Calculated properties

optB88-vdW//rev-vdW-DF2 run on orthorhombic hafnium monosilicide (110) (space group No. 62), outer planes as cut: Si/Si/Hf/Hf at depths of 0.0/0.3/0.7/1.2 Å, axes: 6.9 × 3.8 × 5.2 Å (remark: not checked against measurements) finished: workfunction = 4.99 eV
HSE06 on r²SCAN geometries run on Si(100)-(2×1), with one H on each dimer atom, then modified (added HF: 1.7 per nm²), recoil ejection of F from the surface, kick along the outward normal to the F atom, which has 1 F-Si bond to the surface and lies 0.13 Å below the highest atom, 1.18 nm² cell at 0 K (remark: the same calculation in r2SCAN missed its lab check on differences between elements' cohesive energies) finished: unrelaxed removal energy of neutral F (all atoms fixed) = 6.16 eV
DFT-r2SCAN run on amorphous InGaZnO4 with a low mass density of 5.24 g cm⁻³, Ga atom (bonded to 4 O; 3.07 Å from the defect) at interstitial H (charge -1; as a hydroxyl; nearest metals In at 2.6 Å, In at 2.6 Å, Ga at 2.7 Å, Ga at 2.8 Å and In at 2.8 Å) (remark: not checked against measurements; a learned potential made the glass; metals trap two of the electrons, and in HSE06 such forms are almost never as stable as charge +1; without the cell's charged background, about 0.2 eV higher per unit of positive charge; with the core hole its sign may differ) finished: Ga 1s BE shift (initial state only) vs. mean Ga BE of the defect-free film = -0.14 eV, initial-state Ga 1s core-level shift (CLS) from the same atom's binding energy in the pristine structure = -0.30 eV
transition-state theory on HSE06-D3(BJ)//r²SCAN+rVV10 run on amorphous SiO2 with 4.1 OH/nm², reaction O-H* + Ta(NMe2)5 → O-Ta(NMe2)4* + HNMe2 (Ta(NMe2)5 = pentakis(dimethylamido)tantalum) at a full inhibitor layer of (dimethylamino)trimethylsilane (bound by SiMe3(NMe2) + H* → SiC3H9* + C2H7N; 2.8 per nm²), less one molecule per cell,, 1.45 nm² cell, gas at 10 Pa (remark: not checked against measurements; one patch of a glass that a learned potential made; the slab has a lower form; with estimated vibrations) finished: common logarithm of the net per-site reaction rate in s⁻¹ at 150 °C, competition from other reactions ignored = -5.4, common logarithm of the net per-site reaction rate in s⁻¹ at 250 °C, competition from other reactions ignored = -5.3, common logarithm of the net per-site reaction rate in s⁻¹ at 350 °C, competition from other reactions ignored = -5.1
DFT-r2SCAN run on C dangling bond (backed by three Si) near the interface of nitrided SiO2 on 4H-SiC(11-20), 0.8 Å into the 4H-SiC from interface 2 (remark: one site in one model; the same calculation in HSE06 failed its lab check) finished: (0/-1) charge transition level above the VBM of 4H-SiC = 1.34 eV
r²SCAN+rVV10 run on AlN(10-10), with one NH2 on each top Al and one H on each top N, band of the scissor of NH2 bonded to Al (6 modes per cell) at the reacting site before the step N-H* + MoO2Cl2 → N-MoO2Cl* + HCl, 0.9 nm² cell finished: harmonic wave number of the lowest-energy mode in the band = 1557 cm^-1, harmonic wavenumber of the highest mode in the band = 1590 cm^-1
r²SCAN+rVV10 run on bare W(110) surface, reaction TaCl5 → TaCl4* + Cl* at a full inhibitor layer of aniline (bound by aniline → C6H6N* + ½ H2; 2.0 per nm²), 1.48 nm² cell (remark: the inhibitors move aside, over an unknown barrier) finished: QTAIM charge of the reacting Ta atom at the transition state = 2.32 e, QTAIM charge of the reacting Cl atom at the transition state = -0.67 e
DFT-HSE06 run on orthorhombic hafnia (space group No. 29), boron diffusing interstitially, path: the lowest for long-range travel along one line, charge -1 (remark: not checked against measurements) finished: E_mig = 1.35 eV
PBEsol on r²SCAN+rVV10 geometries run on free-standing (111) slab of nonpolar orthorhombic (Pbcn) ZrO2 with 4 cation layers, indexed on a 5.0 × 5.6 × 5.2 Å cell, bare (remark: not checked against measurements; the Pbcn crystal isn't quite a minimum; it may have no barrier to the lower form; only metastable) finished: surface formation energy (mean of both faces) = 1.24 J/m^2, relative energy ΔE referenced to monoclinic P21/c bulk = 626.5 meV per cation, abs. face-to-face vacuum-level offset = 0.00 eV
rev-vdW-DF2 on r²SCAN+rVV10 geometries run on single zinc adatom on suspended monolayer HfS2 (1T polytype) without defects (remark: not checked against measurements; may not be converged) finished: penetration barrier through the sheet from the landing site = 3.42 eV
HSE06+rVV10 on r²SCAN+rVV10 geometries run on one Nb atom on free-standing monolayer 1H-MoS2 with a vacancy of one Mo and all its six S neighbours, where it lands, in a periodic sheet of 74 atoms finished: highest occupied level relative to vacuum on the atom side = -6.10 eV, LUMO energy relative to the vacuum level on the atom's side = -5.56 eV
rev-vdW-DF2 run on otherwise hydrogen-covered germanium (110) face, band of the rock of PH2 bonded to Ge (one mode per cell) at the reacting site after the step PH3(g) → PH2* + H* (at two bonded surface atoms (bare Ge and bare Ge)), 1.4 nm² cell (remark: not checked against measurements; the product may have lower forms) finished: absolute IR intensity A per cell (E-field perpendicular to the surface) = 0.0 km/mol
DFT-PBEsol run on individual Cu ad-atom on Cu(111) whose topmost layer has one in four atoms replaced by Cr (remark: not checked against measurements; the added element's arrangement is assumed) finished: minimum activation energy for surface diffusion by hopping = 0.281 eV
DFT-r2SCAN run on interstitial Cl in amorphous In-Zn oxide (In:Zn = 2:1), charge -1, as a chloride ion, with Cl bonded to In at 2.60 Å, In at 2.81 Å, In at 2.86 Å, In at 2.86 Å (remark: a learned potential made the glass) finished: highest harmonic wavenumber of the defect with the host atoms frozen = 232 cm^-1, atoms-in-molecules (AIM) charge on that chlorine atom = -0.70 e
DFT-r2SCAN run on hexagonal tantalum disilicide (space group No. 180), Co_Ta (remark: it's magnetic in only some functionals) finished: relaxation volume in a 243-site supercell = -6.2 Å³, shortest defect–Si distance = 2.53 Å, Bader charge of the Co defect atom = 0.03 e, μ_Co of the defect atom (local, > 0 if aligned with the cell moment) = 1.11 μ_B
PBE0-D3(BJ)//ωB97X-D3(BJ) run on the gas-phase dissociative electron attachment e⁻ + CpH → Cp⁻ + H, parent molecule: cyclopentadiene (remark: not checked against measurements) finished: thermodynamic energy threshold E_thr at 0 K = 1.58 eV
r²SCAN on r²SCAN+rVV10 geometries run on pristine Ru(0001), C atom (bonded to 2 H and 2 C) of intact adsorbed 3-hexyne, coverage 0.99 per nm² finished: ground-state Bader charge of C = 0.08 e, C Bader charge (core-hole state, incl. hole charge) = -1.04 e, ΔN_Bader of the adsorbate (core-hole state minus ground state, overestimates charge transfer) = 0.61
HSE06-D3//r²SCAN+rVV10 run on hexafluorobutadiene adsorbed on hydroxylated bixbyite Y2O3(111), with 3.1 bridging OH per nm², coverage 0.52 per nm², reacted: split into C4F5 (on O and Y) and F (on Y), 1 C-F bond opened (remark: not checked against measurements; other products may be lower) finished: energy change on reactive adsorption of the gas-phase molecule (negative if exothermic) = -3.92 eV
DFT-r2SCAN run on alpha-Al2O3 (space group R-3c), Ga on Al's site next to a vacancy of Al, in the lowest form on its migration path (remark: a rival form or path lies close; not checked against measurements) finished: relaxation volume of the defect with charge -3, electron chemical potential at the VBM = 9.0 Å³, relaxation volume for q = -3, EF at the CBM = -14.8 Å³
r²SCAN+rVV10 run on a parallel bilayer of BN in Ab Bc stacking, under a vertical pressure of 4 GPa, sites lettered from the bottom, anions in capitals (remark: not checked against measurements) finished: valence-band maximum (VBM) at K vs. vacuum above the slab = -5.922 eV, proportion of the valence-band-edge state localised in layer 1 from the bottom = 100 %, proportion of the valence-band-edge state localised in layer 2 from the bottom = 0.00 %, conduction band minimum at M relative to the top vacuum level = -0.909 eV, CBM weight on layer 1 from the bottom = 34 %, CBM weight on layer 2 from the bottom = 66 %
RPBE//rev-vdW-DF2 run on H2_ad → 2 H_ad on Mo(110) with a preadsorbed F layer of 7.1 atoms nm⁻², 1.12 nm² cell (remark: the saddle has no imaginary mode on a rigid slab; the saddle is mainly another motion than the bond's breaking) finished: reverse activation barrier from the separately adsorbed products = 0.90 eV, transition-state level on the energy profile, with the gas-phase reactant as zero = 0.31 eV, coverage-induced shift of the transition-state energy from its clean-surface value, both relative to the gas phase = 0.45 eV
r²SCAN+rVV10 run on monoclinic (P21/c) Hf0.5Zr0.5O2 with Gd on 6.25% of the cation sites and compensating vacancies on 1.56% of the O sites, clamped to the polar phase's (001) plane at +2% biaxial strain, in its own lowest orientation, one quasi-random Hf15Zr15Gd2O63 cell finished: O effective coordination number = 3.4, d_mean(O), bond length = 2.137 Å
rev-vdW-DF2 run on the reaction CH3C(N)NC* → CH3CN* + CN* on Al/Co-terminated CoAl(110) finished: d(N–C) at the transition state for the bond being cleaved = 1.92 Å, modulus of the imaginary harmonic frequency of the transition structure on a rigid slab = 364 cm^-1, net Bader charge of the adsorbate at the transition state = -1.70 e, zero-point energy correction to the forward activation energy = -0.05 eV
LAK + Boltzmann transport with a constant mean free path run on β-molybdenum monoboride (space group No. 63), r2SCAN structure, axes c < a < b (remark: not checked against measurements) finished: [ρ(B) − ρ(0)]/ρ(0) (orbital, B ⊥ J, mean of three axes, Bλ = 100 T nm) = 0.74 %, [ρ(B) − ρ(0)]/ρ(0) (orbital, B ⊥ J, mean of three axes, Bλ = 1000 T nm) = 24 %, relative resistivity change from orbital motion in a longitudinal magnetic field, averaged over three axes at Bℓ = 100 T nm = 0.45 %, relative resistivity change from orbital motion in a longitudinal magnetic field, averaged over three axes at Bℓ = 1000 T nm = 16 %
HSE06 on r²SCAN+rVV10 geometries run on layered hexagonal (held flat) AlN with Mg on 25% of the cation sites and Zr on 25% of the cation sites, stress-free, one quasi-random Al24Mg12Zr12N48 cell (remark: this method missed its lab check) finished: theoretical bandgap (counting any defect levels) = 2.00 eV
ωB97M(2)//PBE0-D3(BJ) run on gas-phase reaction [AlH2(OH)]2 → 2 AlH2(OH) (remark: not checked against measurements) finished: ΔH_diss(298 K) = 228.0 kJ/mol
DFT-r2SCAN run on N on O's site in amorphous In-Ga-Zn oxide (In:Ga:Zn = 1:1:2), at an O site originally bonded to Ga at 1.84 Å, Ga at 1.88 Å, Zn at 1.97 Å, Fermi level at the conduction band minimum, against ½N2 and ½O2 (remark: a learned potential made the glass; not checked against measurements, and a related check on crystals missed; one site in one model) finished: formation energy in charge state -1 = 3.95 eV
r²SCAN on HSE06 geometries run on wurtzite zinc oxide (space group No. 186), Cu_Zn, charge +1, spin 1, about C1 symmetry, nucleus: Zn with 4 O at 1.95 to 2.05 Å, 3.22 Å from the atom with the most spin finished: quadrupole coupling constant of ⁶⁷Zn = 14.5 MHz, site spin magnetisation (Voronoi-cell integration) = 0.007 electrons
scalar-relativistic Hartree-Fock run on vanadium–niobium neutral-atom pair in isolation, lowest electronic state found, relative to the separate atoms (remark: not checked against measurements) finished: E_int at R = 0.25 Å = 9766.9 eV, E_int at R = 0.3 Å = 6504.1 eV, E_int at R = 0.35 Å = 4357.1 eV, E_int at R = 0.4 Å = 3016.7 eV, E_int at R = 0.45 Å = 2168.9 eV, E_int at R = 0.5 Å = 1594.9 eV
ωB97M-V//PBE0-D3(BJ) run on gaseous Fe(CO)4(PF3) finished: ground-state spin multiplicity (2S+1) = 1
PBEsol + Boltzmann transport with a constant mean free path run on cubic NaAg2 (space group No. 227), r2SCAN structure (remark: the same calculation in r2SCAN missed its lab check) finished: 295 K Hall concentration (unsigned, from the mean Hall coefficient) = 3.62 ×10²² cm⁻³, μH/λ at 295 K (mean free path λ in nm) = 1.24 cm2/V·s
DFT-r2SCAN run on a-In2O3:H_i, charge +1, as a hydroxyl whose O is bonded to In at 2.19 Å, In at 2.25 Å, In at 2.54 Å, with the next O 2.04 Å from H (remark: a learned potential made the glass; this method's wavenumbers just missed their lab check) finished: O-H stretching frequency in the harmonic approximation = 3523 cm^-1, r(O–H) = 0.978 Å, Bader charge of H = 0.59 e